{"compound": "zinc aluminate spinel", "space_group": "Fd3̄m, No. 227", "system": "-1% biaxial strain in the (001) plane", "method": "rigid-ion Morse (force field)", "energy relative to the unstrained cell [meV/atom]": 1.372, "mean in-plane stress, positive in tension [GPa]": -2.396}
{"compound": "AlGa2P2Sb", "space_group": "Cm", "system": "+1% biaxial strain in the (100) plane", "method": "PET-OMAD-S (machine-learned potential)", "energy relative to the unstrained cell [meV/atom]": 2.069, "mean in-plane stress, positive in tension [GPa]": 1.430}
{"compound": "Pb₅SnS₅Se", "space_group": "P3m1, No. 156", "system": "+3.6% biaxial strain in the (0001) plane, other dimensions held", "method": "PET-MAD-S 1.6 (machine-learned potential)", "energy relative to the unstrained cell [meV/atom]": 24.27, "mean in-plane stress, positive in tension [GPa]": 3.743}
{"compound": "rhombohedral BTO", "system": "+1.5% uniaxial strain along [11-20], other dimensions held", "method": "PET-OMat-S (machine-learned potential)", "energy relative to the unstrained cell [meV/atom]": 1.932, "uniaxial stress, positive in tension [GPa]": 2.987}
{"compound": "WSe3", "space_group": "Pm-3m", "system": "+1.6% biaxial strain in the (001) plane", "method": "SOGGA11", "remark": "doubtful", "energy relative to the unstrained cell [meV/atom]": 7.640}
{"compound": "Ga₃Al₂P₃Sb₂", "space_group": "Imm2, No. 44", "system": "-2% biaxial strain in the (001) plane", "method": "GGA-PBEsol", "energy relative to the unstrained cell [meV/atom]": 6.689, "mean in-plane stress, positive in tension [GPa]": -2.359}
{"compound": "zincblende indium(III) antimonide", "system": "+3.6% uniaxial strain along [110], other dimensions held", "method": "r²SCAN", "energy relative to the unstrained cell [meV/atom]": 10.17, "uniaxial stress, positive in tension [GPa]": 2.526}
{"compound": "gray selenium", "system": "-3% biaxial strain in the (0001) plane", "method": "rev-vdW-DF2", "energy relative to the unstrained cell [meV/atom]": 6.128, "mean in-plane stress, positive in tension [GPa]": -1.003}